Calculated properties

CoNbTi₂ [Cmmm] / r2SCAN / θD from the mean sound velocity: 359.9 K
Mo2C [P-31m], Au substituting for Mo, 16.7% Au / r2SCAN / density of states N(E) averaged over approximately EF ± 0.4 eV: 0.488 states/eV per atom
Mn3Al10 [P63/mmc] / HSE06 / M_tot per cell: 13.34 μ_B / maximum site-projected spin moment: 2.798 μ_B
AsHfP [P4/nmm], (100) facet, 14.3 Å thick / r2SCAN+SOC (remark: doubtful: it includes the strain energy of another functional's geometry) / surface energy per unit area: 1.42 J/m2
MgO₈Zn₇ [R3m], Ni atom occupying a Zn lattice site (Ni_Zn) (site 4 of 7), 1 out of 21 / PBEsol (remark: doubtful: the moment doesn't fit the electron count, so bands are partly filled on this k-mesh) / M_tot per cell: 2.125 μ_B / maximum site-projected spin moment: 1.529 μ_B
AlGa₃La₄ [C2/m] / LDA / calculated band gap: 0.00 eV
AgAuSc [P4/nmm], (100) facet, 5.3 Å thick / HSE06 / density of states N(E) averaged over approximately EF ± 0.2 eV: 0.501 states/eV per atom
Fe₅NiPdPt₃ [P4mm], (110) facet, 5.6 Å thick / PBEsol / surface energy per unit area: 2.44 J/m2
CuRh₃ [R3̄m], (112̄0) facet, 8.0 Å thick / HSE06 / density of states N(E) averaged over approximately EF ± 0.2 eV: 0.684 states/eV per atom
AuIr₂LuMg₃Y₂ [Amm2] / PBEsol / density of states N(E) averaged over approximately EF ± 0.4 eV: 0.599 states/eV per atom / mixing energy relative to Mg₃Y₃Ir₂Au and Mg₃Lu₃Ir₂Au in the P6̄2m structure: 0.513 meV atom⁻¹
Sc3Pd2 [R-3], neutral Sc vacancy (5-fold site), 30-atom cell, Sc-rich / PET-OMAD-S (machine-learned potential) / E_form: 2.29 eV
RhV₄ [C2/m] / PET-MAD-S 1.6 (machine-learned potential) / cell volume per atom: 13.3 Å^3/atom
Cd₃S₃TeZn [Cm], (010) facet, 8.3 Å thick / HISS (remark: doubtful: it includes the strain energy of another functional's geometry) / surface energy per unit area: 0.26 J/m2
Sc₃Sn₂Zr [P4̄m2], Nb atom occupying a Zr lattice site (Nb_Zr), 1 out of 4 / r2SCAN+D3(BJ)-ATM / density of states N(E) averaged over approximately EF ± 0.4 eV: 0.713 states/eV per atom
CsCl-type AlCo, Li atom occupying a Co lattice site (Li_Co), 1 out of 16 / SCAN / density of states N(E) averaged over approximately EF ± 0.4 eV: 0.373 states/eV per atom
FeCo4Pt5 [Pmmm] / MACE-MPA-0 (machine-learned potential) / bulk modulus B0: 229 GPa
TaPd6Te [P4/mmm] / r2SCAN / density of states N(E) averaged over approximately EF ± 0.4 eV: 0.476 states/eV per atom
AuKPRb [Amm2] / HSE06 / calculated widest gap in the density of states around EF: 1.428 eV / calculated electronic gap between occupied and empty levels: 1.428 eV
Fe₃Te₄ [R3̄], Cl atom occupying a Te lattice site (Cl_Te) (3-fold site), 1 out of 16 / PET-OMat-S (machine-learned potential) / energy of substitution: -0.70 eV
FePtTi₂ [P4/mmm], Ta atom occupying a Ti lattice site (Ta_Ti), 1 out of 16 / SCAN+rVV10 / density of states N(E) averaged over approximately EF ± 0.4 eV: 0.758 states/eV per atom
Co₅Ge₃ [P6₃/mcm], Zn atom occupying a Ge lattice site (Zn_Ge), 1 out of 12 / PBEsol / energy of substitution: 0.63 eV
CSi₅Sn₂ [Pm], neutral missing C atom (v_C), 32-atom simulation cell, with respect to the elemental phases / PBEsol / E_form: -4.29 eV
In₅LaRh₆ [Cmmm] / PBEsol / lowest optical phonon frequency at Γ (imaginary shown as negative): 84.93 cm⁻¹
Ir₆NbTi₅ [Immm], (010) facet, 10.5 Å thick / r2SCAN / ⟨dNN⟩: 2.563 angstrom / z_max − z_min of the slab's atomic positions: 9.854 angstrom / closest atom–atom distance: 2.458 angstrom